DFT results

With r2SCAN+rVV10, we obtain for tetragonal KPdH<sub>4</sub> in P4/mmm a signed spin polarisation of the current (majority +, minority −) of 0.0 %, a Fermi velocity v<sub>F</sub> of 13.48 10⁵ m/s, a minimum plasma energy ħω_p over all directions of 1.27 eV, a resistivity–mean free path product of 24.3 10⁻¹⁶ Ω m², a minimum ρλ over the transport axes of 16.7 10⁻¹⁶ Ω m² and a ρλ along the worst axis of 241.5 10⁻¹⁶ Ω m².
Calculations on Zr7Zn in Cmm2 with DFT-PBEsol yield a signed spin polarisation of the current (majority +, minority −) of 0.0 %.
With DFT (r2SCAN), we obtain for cubic Zr<sub>3</sub>Ga in Pm-3m a signed spin polarisation of the current (majority +, minority −) of 0.0 %, a minimum plasma energy ħω_p over all directions of 4.05 eV, an ω<sub>p</sub> (maximum over directions) of 4.05 eV, a resistivity–mean free path product of 14.0 10⁻¹⁶ Ω m², a minimum ρλ over the transport axes of 14.0 10⁻¹⁶ Ω m² and a ρλ along the worst axis of 14.0 10⁻¹⁶ Ω m².
With r2SCAN+rVV10, we obtain for orthorhombic Lu<sub>2</sub>Ni<sub>2</sub>Pb in Cmmm a signed spin polarisation of the current (majority +, minority −) of 0.0 %, a v<sub>F</sub> (rms) of 5.31 10⁵ m/s, a minimum plasma energy ħω_p over all directions of 2.12 eV, a resistivity–mean free path product of 14.0 10⁻¹⁶ Ω m², a minimum ρλ over the transport axes of 10.2 10⁻¹⁶ Ω m² and a ρλ along the worst axis of 48.1 10⁻¹⁶ Ω m².